DFT results

[DFT (r2SCAN)] Sc2HfRh3 (P4/mmm): mean interband ε2 from 800 to 2500 nm = 23
[DFT (r2SCAN)] tetragonal Sc-Zn compound Sc3Zn2 (P4/mmm, #123): mean interband ε2 from 800 to 2500 nm = 21
[DFT (r2SCAN)] tetragonal iron iridium germanide Fe6IrGe (P4/mmm, #123): mean interband ε2 from 800 to 2500 nm = 47
[DFT (r2SCAN)] CaMgRhGe2 (I-4m2): mean interband ε2 from 800 to 2500 nm = 28
[DFT (r2SCAN)] tetragonal Ru2LaGe2B (P4/mmm, #123): mean interband ε2 from 800 to 2500 nm = 22
[DFT (r2SCAN)] orthorhombic La-Rh-Al compound La2Rh3Al9 (Cmcm, #63): mean interband ε2 from 800 to 2500 nm = 18
[DFT (r2SCAN)] monoclinic Ca-Cu-Sn compound CaCu2Sn2 (C2/m, #12): mean interband ε2 from 800 to 2500 nm = 16
[DFT (r2SCAN)] orthorhombic ordered W0.25Mo0.75 (Immm, #71): mean interband ε2 from 800 to 2500 nm = 20
[DFT (r2SCAN)] orthorhombic Ti-Ru-In compound Ti5Ru6In (Immm, #71): mean interband ε2 from 800 to 2500 nm = 19
[DFT (r2SCAN)] tetragonal Hf-Nb-Rh compound HfNbRh6 (P4/mmm, #123): mean interband ε2 from 800 to 2500 nm = 39
[DFT (r2SCAN)] NpSi (Cmcm): mean interband ε2 from 800 to 2500 nm = 32
[DFT (r2SCAN)] monoclinic titanium indium nitride Ti3InN (C2/m, #12): mean interband ε2 from 800 to 2500 nm = 35
[DFT (r2SCAN)] orthorhombic Sc-Hf-Sn compound ScHfSn4 (Amm2, #38): mean interband ε2 from 800 to 2500 nm = 45
[DFT (r2SCAN)] monoclinic calcium rhodium tin germanide Ca2RhSnGe (C2/m, #12): mean interband ε2 from 800 to 2500 nm = 19
[DFT (r2SCAN)] tetragonal Nb-Mn-Pd compound NbMnPd6 (P4/mmm, #123): mean interband ε2 from 800 to 2500 nm = 30
[DFT (r2SCAN)] Mg2Pd6BP (P-1): mean interband ε2 from 800 to 2500 nm = 27